Computed values

Within r2SCAN+rVV10, an Al adatom on Ta(110) (unreacted with the surface) (remark: this method missed its lab check) is found to have a binding energy against the free atom (positive if bound) of 3.97 eV.
Within r2SCAN with semicore states, an O atom (bonded to 2 In and 1 Zn at 1.92 to 2.12 Å) in amorphous InGaZnO4 (defect-free, quenched sample 4) (remark: such values missed their lab check; a learned potential made the glass) is found to have a quadrupole coupling C_Q of ¹⁷O of 4.93 MHz.
Within r2SCAN meta-GGA, bare, smooth P6322-Al5W (10-10) facet ending in an aluminum layer (p(1×1) cell) (remark: not checked against measurements) is found to have a fraction of electrons reflected into another band of 0.20.
scandium and tantalum co-doped ZrO2, antipolar orthorhombic phase (Pbca), at 3.12% and 3.12% of cation sites, respectively (σ = 0, single SQS configuration, Zr30ScTaO64) was studied in DFT-LDA (remark: not checked against measurements), where its shortest edge of the pseudocubic cell equals 4.979 Å, its middle edge of the pseudocubic cell equals 5.024 Å and its longest edge of the pseudocubic cell equals 5.203 Å.
The reaction [C2H3O2]* + Ru(tmm)(CO)3 → [C2H3O2]Ru(tmm)(CO)2* + CO (Ru(tmm)(CO)3 = tricarbonyl(trimethylenemethane)ruthenium) at a full inhibitor layer of acetic acid (bound by AcOH + OH* → C2H3O2* + H2O; 3.4 per nm²) on W native oxide, modeled as a-WO3 with 4.1 OH/nm² (simulation cell cross-section 1.46 nm²) was studied in rev-vdW-DF2//r2SCAN+rVV10 (remark: not checked against measurements; an unconfirmed saddle; one patch of a glass that a learned potential made), where its transition-state energy (relative to the separated reactants) equals 1.38 eV and its activation barrier (from the adsorbed state) equals 2.02 eV.
Within CCSD(T)//ωB97X-D3(BJ), the gas-phase ligand exchange SiCl(CH3)3 + Zn(C2H5)2 → SiCl(CH2CH3)(CH3)2 + Zn(C2H5)(CH3) (remark: not checked against measurements) is found to have a reaction enthalpy at 298 K of -9.0 kJ/mol.
Within transition-state theory on PBEsol with r2SCAN+rVV10's prefactor, a single Al adatom at a B-type step on Al(111) with In in every other edge site (remark: the same calculation in r2SCAN+rVV10 missed its lab check on barriers; the adatom is metastable, as it's lower once it enters or rearranges the surface; the added element's arrangement is assumed; the prefactor is assumed, and may be tenfold off; only a scale, as the barrier is under 3 kT) is found to have a rate per path of descending the step by exchange (250 °C) of 2.7e+11 s⁻¹ and a rate per path of descending the step by exchange (400 °C) of 4.6e+11 s⁻¹.
Within rev-vdW-DF2//r2SCAN+rVV10, butanethiol adsorbed on a-SiO2 surface covered with fluorine at 4.1 atoms/nm² (simulation cell cross-section 1.45 nm²) (remark: not checked against measurements; one patch of a glass that a learned potential made; the slab has a lower form) is found to have a molecular adsorption energy (negative if bound) of -0.57 eV.
an adsorbed layer of NH3 on Si-terminated C54-TiSi2(111) (cell cross-section 1.36 nm^2) was studied in rev-vdW-DF2, where its work function (0.7 per nm²) equals 4.13 eV, its mean Bader charge per adsorbate (0.7 per nm²) equals 0.04 e, its work function (2.9 per nm²) equals 2.73 eV, its mean Bader charge per adsorbate (2.9 per nm²) equals -0.01 e, its work function (4.4 per nm²) equals 2.55 eV and its mean Bader charge per adsorbate (4.4 per nm²) equals -0.04 e.
Within PBEsol ΔSCF on r2SCAN+rVV10 geometries, a W atom (bonded to O and 4 Cl) of gaseous tetrachlorooxotungsten (WOCl4) (free molecule) (remark: its lab check passed, but lacked some of these elements; its calibration, in a metal, may not carry over; functionals disagree widely; less sure for a transition metal in a compound) is found to have a core-level W 4f7/2 binding energy (from the vacuum level, calibrated to one measured line) of 42.41 eV.
Within HSE06-D3(BJ)//r2SCAN+rVV10, the reaction Cl* + Ge2H6 → H* + GeH2(GeH3)Cl on Cl-terminated Si0.5Ge0.5(100)-(2×1) (one Cl per dimer atom) (simulation cell cross-section 1.22 nm²) (remark: r2SCAN+rVV10 missed its lab check on barriers; a lower path may exist; a lower, reacted state exists; one random arrangement of the alloy) is found to have an activation barrier (from the adsorbed state) of 1.37 eV.
CH2CH(a) → C2H2(a) + H(a) on the Mo(111) facet was studied in optB88-vdW//rev-vdW-DF2 (remark: not checked against measurements), where its reaction energy (each species adsorbed separately) equals -0.65 eV.
Within RPBE, a single Cu adatom on a pseudomorphic Rh bilayer on Cu(111) (remark: the same calculation in r2SCAN+rVV10 missed its lab check on metal adatoms; the adatom is partly embedded, or the surface buckles under it; probably depends on the cell's size; the added element's arrangement is assumed) is found to have an adsorption energy from the free atom (negative if bound) of -2.601 eV.
A C atom (bonded to O and Mo; one of 5 alike) of intact adsorbed Mo(CO)6 on bare monoclinic ZrO2(-111) (coverage 0.75 per nm²) was studied in r2SCAN ΔSCF on r2SCAN+rVV10 geometries (remark: not checked against measurements), where its core-level C 1s binding-energy shift (relative to C bonded to O and Mo in gaseous hexacarbonylmolybdenum) equals -1.43 eV, its initial-state part of the C 1s shift (relative to C bonded to O and Mo in gaseous hexacarbonylmolybdenum) equals -0.48 eV and its final-state (screening) part of the C 1s shift (relative to C bonded to O and Mo in gaseous hexacarbonylmolybdenum) equals -0.95 eV.
(P + N)-doped rutile TiO2 (8-f.u. cell, 2 Ti replaced with P, 2 O replaced with N) (minimum-energy configuration among those examined, symmetry C2, at zero applied stress) was studied in r2SCAN+rVV10 (remark: not checked against measurements; the rutile cell is partly reconstructed), where its share of O in the valence band edge equals 0.50, its share of N in the valence band edge equals 0.39, its share of Ti in the valence band edge equals 0.11, its share of Ti in the conduction band edge equals 0.91 and its share of O in the conduction band edge equals 0.07.
Within ωB97M-V/C-PCM//B3LYP-D4, the oxidative reaction between the HO2⁻ ion and the Ge–H bond of Ge(SiH3)2(OH)–H (model cluster for SiGe) in aqueous medium (3 additional explicit water molecules, 1 M etchant, stepwise oxidation) (remark: this method missed its lab check) is found to have a Gibbs energy of the reactant complex relative to the separated reactants (25 °C) of 21.0 kJ/mol, a Gibbs energy of the intermediate relative to the separated reactants (adduct, 25 °C) of 10.4 kJ/mol and a Gibbs energy of the product complex relative to the separated reactants (25 °C) of -358.5 kJ/mol.
Within r2SCAN + spin-orbit coupling + Boltzmann transport with a constant mean free path, RhSn2 [#140] (r2SCAN-optimized geometry) (remark: the same calculation in r2SCAN missed its lab check) is found to have an apparent carrier density from the size of the mean Hall coefficient at 295 K of 3.84 ×10²² cm⁻³ and a Hall mobility at 295 K per nm of mean free path of 1.04 cm²/(V s).
The Ru_i defect in nickel monosilicide [#62] was studied in optB86b-vdW on r2SCAN geometries (remark: not checked against measurements; it pushes an atom of Ni off its site), where its solution energy (against bulk Ru) equals 0.64 eV.
Within r2SCAN ΔSCF on r2SCAN+rVV10 geometries, a Hf atom (in Cl3Hf; bonded to 3 Cl, and to 2 O of the surface) of the adsorbed product of the step O-H* + HfCl4 → O-HfCl3* + HCl on Si(100)-(2×1):H,OH with one of each on every dimer and all OH along the same edge of the row (θ = 0.85 nm⁻²) (remark: not checked against measurements; the product may have lower forms; less sure, as electrons probably drifted into a level that the hole pulls down; less sure for a transition metal in a compound) is found to have a core-level Hf 4f7/2 binding-energy shift (relative to Hf bonded to 4 Cl in gaseous HfCl4) of -2.68 eV and a final-state (screening) part of the Hf 4f7/2 shift (relative to Hf bonded to 4 Cl in gaseous HfCl4) of -1.41 eV.
a •Si≡O_3 centre near the polar-face 4H-SiC/SiO2 interface (4.6 Å into the amorphous SiO2 from interface 1, the Si face, (0001), of 4H-SiC against SiO2, total charge 0, reaction: Si-H + HCl → Si-Cl + H2) was studied in r2SCAN meta-GGA (remark: one path at one site in one model; not checked against measurements), where its forward barrier equals 1.53 eV.
the gas-phase electron-impact dissociative ionization SiH3Br + e⁻ → H⁺ + SiH2Br + 2e⁻ was studied in CCSD(T)//ωB97X-D3(BJ) (remark: not checked against measurements), where its thermochemical threshold energy at 0 K equals 17.47 eV.
The Li_Ga defect in β-gallia (tetrahedral gallium position, defect charge -2) was studied in r2SCAN meta-GGA, where its distance from Li to O (the 2 nearest O) equals 1.88 Å, its stretching force constant between Li and O (the 2 nearest O) equals 3.2 eV/Å², its distance from Li to O (the 3rd nearest O) equals 1.91 Å, its stretching force constant between Li and O (the 3rd nearest O) equals 2.6 eV/Å², its distance from Li to O (the 4th nearest O) equals 1.97 Å and its stretching force constant between Li and O (the 4th nearest O) equals 1.6 eV/Å².
gaseous IrF(NH2) (name: amidofluoroiridium) was studied in r2SCAN-D4//ωB97X-D3(BJ) (remark: a ground state's spin is unsure), where its electronic energy of the quartet relative to the doublet equals 0.15 eV.
An ordered monolayer of the thiol C12H26S (R-SH → RS* + H*, R = dodecyl, H* on a surface anion) on bare (0001) surface of α-Al2O3 (Γ = 2.56 molecules nm⁻², 1/cell) was studied in optB88-vdW on rev-vdW-DF2 geometries (remark: not checked against measurements), where its reaction energy per molecule (from the uncoated surface and the gas, negative if favourable) equals -2.81 eV.